Computed values

r2SCAN+rVV10 predicts that NaGe2MoO6 in C2/c has a density of 4.93 g/cm³ and a cohesive energy of 5.12 eV/atom. r2SCAN meta-GGA predicts that LuCrB4 in Pbam has a density of 7.95 g/cm³, an energy above competing phases of -141 meV/atom, a cohesive energy of 6.16 eV/atom and a states at Fermi level of 0.03 per eV per atom.